- CaNi2Al intermetallic (#166): PET-OMat-S (machine-learned potential) (remark: without LO-TO splitting) highest phonon wavenumber at q = 0 (without LO–TO splitting) 366 1/cm
- W2NbS4Te2 (#8): BEEF-vdW D(E) averaged from about 0.2 eV below to about 0.2 eV above EF 0.418 states/eV per atom
- As2Sb2S3 (R-3m): r2SCAN+D3(BJ) (remark: doubtful: it relaxed to a cell whose proportions differ from the given one's by over 8%) formation energy from the elements -0.02 eV per atom
- Sc2Mg2N2SO (#139): r2SCAN+D3(BJ)-ATM directionally averaged hole effective mass (harmonic mean) 0.370 m₀, highest phonon frequency at q = 0 for the cell used in the calculation 578.5 1/cm
- TiPbS2Se2 (#156): r2SCAN-L D(E) averaged from about 0.4 eV below to about 0.4 eV above EF 0.293 states/eV per atom
- ordered Ta0.5Nb0.5Ni (#123): HSE12s (remark: doubtful) ⟨vF⟩ 5.030 10⁵ m/s
- In3Ga2AsSb4 (R3m): OFR2 calculated E_gap 0.00 eV
- HfScAu8Zn2 intermetallic (#2): PBEsol D(E) averaged from about 0.4 eV below to about 0.4 eV above EF 0.337 states/eV per atom, VRH shear modulus G 40.05 GPa, Young's modulus (Voigt–Reuss–Hill average) 110.3 GPa, highest phonon frequency at q = 0 for the cell used in the calculation 235.2 1/cm, mixing enthalpy with respect to C2/m HfAu4Zn and C2/m ScAu4Zn -3.293 meV atom⁻¹, Poisson's ratio (Voigt–Reuss–Hill average) 0.377
- Tl3VSe4 (I-43m), +4.5% biaxial strain in the (111) plane: PBEsol static k value 24.9
- ZnMg5S2Te4 (#8): r2SCAN formation energy from the elements -1.12 eV per atom
- akimotoite (MgSiO3): HSE06+BSE refractive index n at 589 nm with electron-hole interaction 1.792 [observed: MgSiO3 (enstatite): refractive index 1.65 (approximate average index)]
- Cu2BaSiSe2Te2 (#5): r2SCAN+D3(BJ)-ATM directionally averaged hole effective mass (harmonic mean) 1.525 m₀